Gd3CuSnS7 (P63): theory against experiment

### Lattice constant a
| source | value | notes |
|---|---|---|
| PBE+U | 9.873 Å | calculated |
| PBEsol | 9.781 Å | calculated |
| expt. | 9.8 Å | hexagonal |
| expt. | 9.809 Å | hexagonal |

### Lattice constant c
| source | value | notes |
|---|---|---|
| PBEsol | 6.003 Å | calculated |
| PBE+U | 6.288 Å | calculated |
| expt. | 6.151 Å | hexagonal |

### Density
| source | value | notes |
|---|---|---|
| r²SCAN | 5.57 g/cm³ | calculated |
| expt. | 5.69 g/cm³ | hexagonal, calculated from X-ray cell |